At the r²SCAN+D4 level, V₂C (P-3m1) shows a formation enthalpy of -0.58 eV/atom. Measurements on V2C (phase not stated) find a formation enthalpy of -146 kJ/mol (298 K).